* tetragonal Al3CdSb4 [I-42m]: r²SCAN net moment 0.00 μB per atom
* W4O7 [Fd-3m]: r²SCAN+U (remark: the magnetic order is undecided) net moment 0.00 μB per atom
* monoclinic NiCs2Te2 [C2]: r²SCAN+rVV10 net moment 0.00 μB per atom
* MoAlGe [P3212]: r²SCAN net moment 0.00 μB per atom
* cubic MoWNa2O6 [Fm-3m]: r²SCAN (remark: the magnetic order is undecided) net moment 0.04 μB per atom
* tetragonal BeTb2Ge2 [P4/mbm]: r²SCAN (remark: 4f moments left out) net moment 0.00 μB per atom
* RhIr2In4Ga [P-4n2]: PBEsol net moment 0.00 μB per atom
* orthorhombic InBiS3 [Pnma]: r²SCAN+rVV10 net moment 0.00 μB per atom
* CoAlSi [F-43m]: r²SCAN net moment 0.00 μB per atom
* monoclinic PdCa2Si [P2_1/m]: r²SCAN net moment 0.00 μB per atom
* orthorhombic ScSbTe3 [Fddd]: r²SCAN+rVV10 net moment 0.00 μB per atom
* monoclinic GeSe (germanium selenide) [C2/m]: r²SCAN+rVV10 net moment 0.00 μB per atom
* orthorhombic Ta2O3Cl3 [Amm2]: HSE06 net moment 0.00 μB per atom
* ScMo6As2Se6 [R-3]: r²SCAN net moment 0.00 μB per atom
* Al2WN3 [P3m1]: r²SCAN (remark: the magnetic order is undecided) net moment 0.00 μB per atom
* monoclinic As2Te2Se [P2_1/c]: r²SCAN+rVV10 net moment 0.00 μB per atom
* tetragonal CdMg2As2 [I4_1/acd]: r²SCAN net moment 0.00 μB per atom
* orthorhombic HfCs2O3 [Cmce]: r²SCAN net moment 0.00 μB per atom
* tetragonal VTi2O6 [P4_2/m]: r²SCANh net moment 0.00 μB per atom
* tetragonal CuBa2TeO6 [I4/mmm]: r²SCAN+U net moment 0.00 μB per atom
* monoclinic Al2AgGe2As5 [C2]: r²SCAN net moment 0.00 μB per atom
* vacancy-ordered double perovskite cesium tellurium bromide: r²SCAN+rVV10 net moment 0.00 μB per atom
* hexagonal BiPd [P6_3/mmc]: r²SCAN+rVV10 net moment 0.00 μB per atom
* huttonite (thorium silicate): r²SCAN net moment 0.00 μB per atom